Simulation summary

1. ZnTe in F-43m: r2SCAN radial distance R of the 4 nearest Te atoms from Zn 2.65 angstrom, Zn–Te bond-stretching force constant (4 nearest Te neighbours) 3.4 eV/Å²